Simulation summary

| Formula | Symmetry | System | Theory | Remark | Result |
|---|---|---|---|---|---|
| TiTaN2 | I41/amd | Re_Ta defect, ordered alloy | DFT-r2SCAN | not checked against measurements | solution energy (against bulk Re and bulk Ta) 3.05 eV |
| MoC | P-6m2 | Bi_C defect | RPBE on r2SCAN geometries | not checked against measurements | solution energy (against bulk Bi and diamond) 9.82 eV |
| HfB2 | P6/mmm | Bi on Hf's site | optB86b-vdW on r2SCAN geometries | not checked against measurements; may not be converged with the cell's size | solution energy (against bulk Bi and bulk Hf) 8.66 eV |
| MoP | P-6m2 | boron trapped by the phosphorus vacancy, B coordinated by 6 Mo, vacancy formation energy included, referenced to α-rhombohedral B and elemental P | DFT-r2SCAN | not checked against measurements | solution energy (without zero-point energy) 1.25 eV |